Calculated properties

According to HSE06 on r²SCAN geometries, a Zn atom (bonded to 4 O; 3.94 Å from the defect) at an O vacancy (charge 0; the missing O was bonded to 1 In, 1 Ga and 2 Zn; nearest metals Ga at 1.7 Å, In at 1.8 Å, Zn at 2.5 Å, Zn at 2.6 Å and Ga at 3.4 Å) in amorphous InGaZnO4 (cooled at 270 K/ps) (remark: such values missed their lab check; a learned potential made the glass) has a ⁶⁷Zn NMR quadrupolar coupling parameter C_Q of -26.1 MHz.